Calculated properties

α-quartz SiO2(0001) with 9.7 geminal silanols per nm², band of the O-H stretch of hydrogen-bonded OH bonded to Si (the higher in wavenumber of 2 such; one mode per cell) at the reacting site after the step O-H* + SiMe3(NMe2) → O-SiMe3* + HNMe2, computational cell 1.4 nm² in area
functional: DFT (PBEsol)
remark: not checked against measurements; the product may have lower forms; rough, from few k-points
infrared intensity (per cell, summed over both in-plane directions): 1800 km/mol